Calculated properties

crystal; theory; shortest bond from adsorbate C to surface Cu [Å]; longest C-N bond length within the adsorbate [Å]; N-H bond length within the adsorbate [Å]; C-H bond length within the adsorbate [Å]
CH3NHC adsorbed on Cu(111); rev-vdW-DF2; 1.91; 1.46; 1.02; 1.10